Calculated properties

freestanding (001)-oriented HfO2 thin film 6 cation layers thick, cut from the ferroelectric orthorhombic Pca2_1 phase, polar axis c, 1×2 cell, with 3 × (F⁻ added on the positive face and O replaced by F on the negative face) per 52 Å² cell by r2SCAN+rVV10 (remark: not checked against measurements; it may have no barrier to the lower form; only metastable) -> polar displacement at the film center normalized to the bulk value (along the bulk polar direction) 164 %, in-plane polar displacement of cations relative to anions at the film centre (magnitude) 0.037 Å, mid-film polar displacement δ_z (cations relative to anions, z toward the positive face) 0.470 Å
amorphous gallium zinc oxide with an atomic Ga:Zn ratio of 1:5, O atom (bonded to 4 Zn; 3.70 Å from the defect) (the higher in coupling of 2 such) at interstitial H (charge -1; as a hydroxyl; nearest metals Zn at 2.3 Å, Zn at 2.4 Å, Ga at 2.5 Å, Zn at 2.5 Å and Zn at 2.6 Å) by LAK on r2SCAN geometries (remark: such values missed their lab check; a learned potential made the glass; it may ionize in a larger cell; metals trap two of the electrons, and in HSE06 such forms are almost never as stable as charge +1; includes a lasting rearrangement of the glass; the sign means little, as η is near 1) -> ¹⁷O NMR quadrupolar coupling parameter C_Q -1.15 MHz
rock-salt MgO supercell with 4 of its 16 Mg atoms replaced by Be, one quasi-random cell, (111) film at -2% biaxial strain, space group P1, pseudocubic axes a ≤ b ≤ c by LDA (remark: the same calculation in r2SCAN+rVV10 missed its lab check; for one orientation of the dopants; r2SCAN+rVV10 missed a lab check of how strain shifts anatase's soft mode) -> a-axis soft-mode frequency 421 cm^-1, soft-mode wavenumber along b 421 cm^-1, frequency of the soft mode polarized along c 433 cm^-1, a-axis soft-mode contribution normalized to the a-axis ionic dielectric constant 0.08, soft-mode share of the b-axis lattice permittivity 0.15, proportion of the ionic dielectric response along c arising from the soft phonon 0.15
bare Ta(110), butanethiol adsorbed, 1.23 nm² cell by transition-state theory on r2SCAN+rVV10 -> Arrhenius activation energy of molecular desorption at 250 °C 2.00 eV, log10 of the pre-exponential factor for molecular desorption in s⁻¹ at 250 °C 18.0, log10 of the molecular desorption rate constant in s⁻¹ at 150 °C -5.8, log10 of the molecular desorption rate constant in s⁻¹ at 250 °C -1.2, log10 of the molecular desorption rate constant in s⁻¹ at 350 °C 1.8, log10 of the molecular desorption rate constant in s⁻¹ at 450 °C 4.0
the gas-phase reaction SiCl(CH3)3 + Si(NH2)4 → Si(CH3)3(NH2) + SiCl(NH2)3, second reactant: a molecular model of an amino group; surface modeled: silicon nitride by PW6B95-D3(BJ)//ωB97X-D3(BJ) (remark: not checked against measurements) -> reaction enthalpy ΔH_r (298 K) 15.2 kJ mol⁻¹
NiSi in Pnma, MnP-type structure, axes b < a < c, in compression along [001], other stresses relaxed by r²SCAN -> length of the most stretched Si–Si bond at 0% compressive strain 2.646 Å, length of the most stretched Si–Si bond at 0.8% compressive strain 2.652 Å, length of the most stretched Si–Si bond at 2% compressive strain 2.662 Å, length of the most stretched Si–Si bond at 4% compressive strain 2.680 Å, length of the most stretched Si–Si bond at 6% compressive strain 2.700 Å, length of the most stretched Si–Si bond at 8% compressive strain 2.727 Å
bare W(110), HfCl4 adsorbed on a full inhibitor layer of pyridine (bound by pyridine → C5H4N* + ½ H2; 4.7 per nm²), less one molecule per cell,, 1.48 nm² cell by optB88-vdW//r2SCAN+rVV10 (remark: not checked against measurements; the inhibitors move aside, over an unknown barrier) -> molecular E_ads, negative for exothermic adsorption -2.18 eV
gaseous SiH2(NMe2), name: (dimethylamido)dihydridosilicon by ωB97M-V without VV10//ωB97X-D3(BJ) -> total dipole moment 1.60 D
removal of one chlorine atom from an isolated SnOCl2 molecule to leave SnOCl by ωB97M-V//ωB97X-D3(BJ) (remark: not checked against measurements) -> bond dissociation energy at 0 K 2.72 eV
anatase (O2Ti), substitutional Ru on the Ti site by DD-RSH-CAM -> distance between Ru and its nearest neighbor O in the +4 charge state 1.75 Å, Ru displacement from the ideal lattice site, charge state +4 0.00 Å, distance between Ru and its nearest neighbor O in the +3 charge state 1.81 Å, Ru displacement from the ideal lattice site, charge state +3 0.10 Å, distance between Ru and its nearest neighbor O in the +2 charge state 1.85 Å, Ru displacement from the ideal lattice site, charge state +2 0.09 Å
Si(110), with one H on each top Si atom, etch step I(g) → I (on its neighbour Si), with the surface's Si-Si parted (the first reaction of I• near the Si-Si chain bond of (*Si)(*SiH)2SiI), 1.25 nm² cell by HSE06-D3(BJ)//r2SCAN+rVV10 with a ωB97M-V cluster correction (remark: r2SCAN+rVV10 missed its lab check on barriers; a barrierless path may exist; another bond may react more easily; semilocal DFT tends to lower or remove radicals' barriers) -> barrier height measured from the adsorbed state 0.30 eV, reverse reaction barrier 0.28 eV
bimolecular oxidative-addition reaction between Ru(CO)3(g) and NH3(g) producing RuH(NH2)(CO)3(g) by PW6B95-D3(BJ)//ωB97X-D3(BJ) (remark: the same calculation in ωB97M-V missed its lab check on activation energies) -> activation enthalpy at 298 K relative to the separated reactants on the singlet surface -22.7 kJ mol⁻¹